Computed values

| crystal | system | method | energy relative to the unstrained cell [meV/atom] | mean in-plane stress, positive in tension [GPa] |
|---|---|---|---|---|
| FeSi-type RuSi | +2.25% (001) biaxial strain | SevenNet-0 (machine-learned potential) | 6.172 | 3.415 |